Calculations on monoclinic Cs₃RhF₆ [C2/m] with DFT (r2SCAN) yield a calculated bandgap energy of 2.79 eV.
With DFT (r2SCAN), we obtain for orthorhombic KCuMnSe₂ [Cccm] a net magnetic moment μ of 0.00 μB/atom.
With DFT-PBE, we obtain for Pa3UN6 [P2/m] a D_calc of 10.86 g/cm^3, a decomposition energy (negative if stable) of 70 meV per atom, a cohesive energy of the solid of 7.44 eV per atom and a density of states at the Fermi level of 0.51 per eV per atom.
Calculations on hexagonal LiMoN₂ [P6₃/mmc] with DFT (r2SCAN) yield a net magnetic moment μ of 0.00 μB/atom.
With RPBE, we obtain for monoclinic TlLu(PO₄)₂ [C2/m] (compare: mixture) a V_0 (RPBE) of 14.45 Å^3/atom and an energy of formation E_f at the RPBE level of -2.086 eV per atom.
Calculations on orthorhombic NiBeB [Pnma] with DFT (r2SCAN) yield a D_calc of 5.63 g/cm^3, a cohesive energy of the solid of 5.03 eV per atom and a density of states at the Fermi level of 0.387 per eV per atom.
Calculations on tetragonal TiNi₃ [I4/mmm] with DFT (r2SCAN) yield a highest magnetic moment on any atom of 0.10 μB, a saturation magnetization of 0.03 T, an absolute value of the spin polarization at E_F of 18 % and a magnetic energy difference ΔE = E_other − E_FM (lowest-energy other order) of 0.0 meV per magnetic atom.
With DFT (r2SCAN), we obtain for trigonal CuGeTeCl [P3m1] a mean atomic volume of 25.3 Å^3/atom.
With DFT-PBEsol, we obtain for tetragonal TiFeH₄ [P4/mmm] a mean atomic volume of 6.0 Å^3/atom.
With DFT (r2SCAN), we obtain for triclinic LiBaP₇ [P1̄] a D_calc of 2.37 g/cm^3, a decomposition energy (negative if stable) of 47 meV per atom and a cohesive energy of the solid of 3.54 eV per atom.
With DFT (r2SCAN), we obtain for monoclinic V₅O₁₁ [C2/m] a mean atomic volume of 12.3 Å^3/atom.
With DFT-PBE, we obtain for tetragonal Ce₂ScSi₂ [P4/mbm] a mean atomic volume of 23.2 Å^3/atom.
Calculations on tetragonal La₂Ir₃Si₃ [I4̄m2] with DFT-PBE yield a net magnetic moment μ of 0.00 μB/atom.
With r2SCAN+U, we obtain for tetragonal RbFeF₃ [P4/mmm] a net magnetic moment μ of 0.00 μB/atom. Measurements on RbFeF3 (phase not stated) find a saturation moment per atom of 0.103 μB (1.46 K, weak spontaneous moment).
Calculations on tetragonal Mo₅GeB₂H [I4/mcm] with DFT (r2SCAN) yield a bulk modulus B_0 of 265 GPa.
With DFT (r2SCAN), we obtain for rhombohedral TiCoH₆ [R3̄m] an E_form of 0.01 eV per atom.